First-principles data

formula; symmetry; system; method; V/N [Å^3/atom]
orthorhombic AgCuO; Cmme; pressure: 2.5 GPa; GGA-PBEsol; 13.6